- ZrTiGe (space group R3m, no. 160): PBEsol DOS within ~0.2 eV of EF 0.500 states/eV per atom, average electron speed at the Fermi level 2.220 10⁵ m/s, VRH shear modulus G 32.61 GPa, E_Hill 88.61 GPa, C11 119.6 GPa, C12 92.87 GPa